Calculated properties

Compound; Space group; Functional; Mean spins with what they induce (W) [μB]
F₇Tl₄W; C2/m, no. 12; r²SCAN+U; 3